First-principles data

rev-vdW-DF2 predicts that an adsorbed I atom on the Si-terminated NbSi2(10-12) surface precovered with 16.9 Nb atoms/nm² (1.53 nm² cell) (remark: this method missed its lab check on clean surfaces; the surface itself rearranges; the layer rearranges into a lower form than its reference; the layer is metastable) has an adsorbate binding energy (negative = attractive) of -4.22 eV and a change in adsorption energy relative to the clean surface (positive = weaker binding) of -1.40 eV.
hybrid DFT (HSE06) gives nickel substituting for germanium in tetragonal GeO2 (remark: less sure for a partly filled d or f shell; the host's gap may be too narrow; this method missed its lab check) a transition level ε(0/1-) measured from the VBM of 1.19 eV, a transition level ε(0/1-) measured down from the CBM of 2.59 eV, a transition level ε(1-/2-) measured from the VBM of 2.19 eV and a transition level ε(1-/2-) measured down from the CBM of 1.59 eV.
LAK on r2SCAN geometries gives an O atom (bonded to 1 In, 1 Ga and 1 Zn; 3.11 Å from the defect) at an O vacancy (charge 0; the missing O was bonded to 2 In and 1 Ga; nearest metals Zn at 1.5 Å, Ga at 1.8 Å, In at 2.2 Å, In at 2.4 Å and In at 3.7 Å) in a-InGaZnO (In:Ga:Zn = 1:2:1) (remark: such values missed their lab check; a learned potential made the glass) a ¹⁷O quadrupolar coupling constant C_Q of 5.17 MHz.
PBE0-D3(BJ)/SMD//B3LYP-D4 gives aqueous-phase HF attack cleaving the Hf–N linkage of the Hf(OH)3-NH2 cluster representing an oxidized hafnium nitride surface (3 further explicit waters, etchant at 1 mol/L, a path on which the metal first binds the new group) (remark: this method missed its lab check; includes the metal's uptake of water; the metal may hold too few waters) a reactant-complex free energy at 25 °C, referenced to the free reactants of -114.9 kJ/mol, a ΔG_TS1 relative to the sum of the isolated reactants (Hf–F bond making, T = 25 °C) of -70.4 kJ/mol, a ΔG of the intermediate vs. separated reactants (bond intact, new ligand other than H2O on the metal, 25 °C) of -150.7 kJ/mol, a ΔG_TS2 relative to the free reactants (Hf-N breaking, T = 25 °C) of -92.9 kJ/mol and a ΔG(separated reactants → product complex) at 25 °C of -142.9 kJ/mol.
RPBE on rescaled r2SCAN geometries gives an isolated 1.08 nm thick (001) slab of ZrAl3 (No. 139) (D023 structure, 7 atomic layers, both faces Al-terminated and cut 2.14 Å above the next Al/Zr layer, 300 K, current along [010]) (remark: not checked against measurements) a width-normalised Sharvin conductance GSh/W of 7.88 G₀/nm, a G_ballistic/A of 0.561 ×10¹⁵ S/m², a ratio of ballistic conductance per cross-sectional area to that of the bulk of 1.31 and an electrical conductivity normalized to the bulk value for the same constant relaxation time of 1.19.
DD-PBE0 on HSE06 geometries gives B on N's site in h-BN (P63/mmc) (at the measured lattice, charge -1, spin 1/2, about C3v symmetry, nucleus: B with 2 N at 1.46 Å and 1 B at 1.57 Å, 1.57 Å from the atom with the most spin, mean of 3 alike) a ¹¹B isotropic HFCC of -13.8 MHz, a ¹¹B anisotropic hyperfine constant b (A∥ = a + 2b) of 5.61 MHz, an e²qQ/h for ¹¹B of 4.44 MHz and a local spin population from Voronoi analysis of 0.097 electrons.
RPBE//rev-vdW-DF2 gives the reaction Sc(MeCp)3* + H* → Sc(MeCp)2* + MeCpH* on Sc/Si-terminated ScSi(010) (axes c < a < b) (MeCpH: 1-methylcyclopentadiene) (remark: an adsorbed state has a lower form, perhaps behind a barrier; the saddle is only one stage's, and another may be higher; DFT didn't follow the whole path) an activation energy Ea (reference: reactants adsorbed separately) of 1.15 eV.
r2SCAN molecular dynamics predicts that one impact of a neutral 25 eV Ar atom on OH-terminated α-Al2O3(0001) with 15.3 bridging OH per nm² (incident along the normal, aimed at a point 0.1 Å from the highest Al atom, on a line that passes 1.63 Å from H 0.8 Å above the top and 1.67 Å from H 0.8 Å above the top, slab at 0 K, depths below the host's highest atom, negative above it) (remark: the total energy wasn't well conserved; one trajectory, not a mean) has a rise in potential energy 1.2 fs into the simulation of -0.04 eV, a rise in potential energy 7.1 fs into the simulation of 0.05 eV, a rise in potential energy 13 fs into the simulation of 0.98 eV, a rise in potential energy 19 fs into the simulation of 4.80 eV, a rise in potential energy 27 fs into the simulation of 12.88 eV and a rise in potential energy 30 fs into the simulation of 14.31 eV.
HSE06 on r2SCAN geometries predicts that a Zn atom (bonded to 4 O; 3.16 Å from the defect) at an O vacancy with one H 3.6 Å away (charge -1; as H on metal; the missing O was bonded to 1 In and 3 Zn; the metals nearest to the vacant site are In at 2.0 Å, Zn at 2.1 Å, In at 2.4 Å, In at 2.6 Å and Zn at 3.1 Å) in amorphous InZnO_x (In/Zn = 1/1) (remark: such values missed their lab check; a learned potential made the glass; it may ionize in a larger cell; metals trap two of the electrons, and in HSE06 such forms are almost never as stable as charge +1) has a ⁶⁷Zn NMR quadrupolar coupling parameter C_Q of 17.6 MHz.
DFT (PBEsol) gives the band of the scissor of CH2 bonded to C and Mo (one mode per cell) at the reacting site after the step O-MoCl4* + BEt3 → O-MoEtCl3* + BEt2Cl (earlier: MoCl5 binds at O-H and loses Cl as HCl) on hydroxylated (101) face of α-cristobalite SiO2 with 4.9 OH nm⁻² present as single silanols (1.6 nm² cell) (remark: such values missed their lab check in r2SCAN+rVV10; the product may have lower forms) a harmonic vibrational frequency of 1383 cm⁻¹.
DFT (r2SCAN) predicts that a Zn atom (bonded to 4 O; 3.68 Å from the defect) at an O vacancy (charge 0; the missing O was bonded to 1 In and 3 Zn; nearest metals Zn at 1.5 Å, Zn at 1.7 Å, Zn at 1.8 Å, In at 2.8 Å and In at 2.9 Å) in amorphous In-Zn oxide (In:Zn = 1:2) (remark: not checked against measurements; a learned potential made the glass; with the core hole its sign may differ) has an initial-state ΔBE(Zn 1s) vs. the Zn mean in the defect-free film of -0.03 eV and a Zn 1s binding energy shift in the initial-state approximation, relative to the same atom without the defect of -0.07 eV.
DFT (r2SCAN) gives lutetium-doped ZrO2, antipolar orthorhombic phase (Pbca), 6.25% of cation sites doped, 1.56% of oxygen sites vacant as compensation (clamped to the polar phase's (111) plane at +2% biaxial strain, in its own lowest orientation, one quasi-random Zr30Lu2O63 cell) (remark: not checked against measurements) a shortest pseudocubic lattice parameter of 5.107 angstrom, an intermediate pseudo-cubic cell parameter of 5.163 angstrom and a longest pseudocubic lattice parameter of 5.313 angstrom.
hybrid DFT (HSE06) gives F_i in a-In-Ga-Zn-O (In:Ga:Zn = 1:1:2) (at a site where it rests at charge -1 as a fluoride ion, with F bonded to In at 2.14 Å, In at 2.22 Å, In at 2.36 Å, Zn at 2.42 Å, Fermi level at the conduction band minimum, against ½F2) (remark: a learned potential made the glass; not checked against measurements; one site in one model) a charged-state formation energy (q = -1) of -2.64 eV.
LAK with a full core hole on r2SCAN geometries predicts that an O atom (neighbours Ga at 1.82 Å (which has 4 O), Zn at 2.01 Å (4 O), In at 2.28 Å (5 O), In at 2.46 Å (6 O); 3.28 Å from the defect) at an O vacancy (charge +2; the missing O was bonded to 3 In; nearest metals In at 2.3 Å, In at 2.4 Å, In at 2.5 Å, Zn at 3.2 Å and In at 3.4 Å) in a-InGaZnO (In:Ga:Zn = 2:1:2) (remark: such values missed their lab check; a learned potential made the glass; includes a lasting rearrangement of the glass) has an O K-edge XAS onset shift vs. the same atom in the defect-free structure of -0.10 eV and a centre-of-gravity shift of the O K-edge absorption spectrum with respect to the same atom in the defect-free cell of -0.33 eV.
hybrid DFT (HSE06) predicts that a near-interface H interstitial at coherently strained Al0.5Ga0.5N on GaN(0001) (5.3 Å into the GaN from interface 1, the Ga face, (0001), of GaN against Al0.5Ga0.5N, bonded to 1 N at charge +1, bonded to 3 Ga at charge -1, Fermi level at the VBM of GaN, against H2 molecules) (remark: one site in one model; its depth differs with its charge; not checked against measurements) has a ΔHf (q = +1) of -0.77 eV.
r2SCAN+rVV10 predicts that an F atom (bonded to Ta of the surface) of reacted CH3F (split into CH3 (on Ta) and F (on Ta)) on distorted cubic TaN(100) without adsorbates (coverage 0.65 per nm²) (remark: the thin slab distorts; the surface is metastable, as it has a lower form; other products may be lower) has a d(F–Ta_surf) of 1.91 angstrom and a vertical position with respect to the top non-H surface atom prior to adsorption of 1.4 angstrom.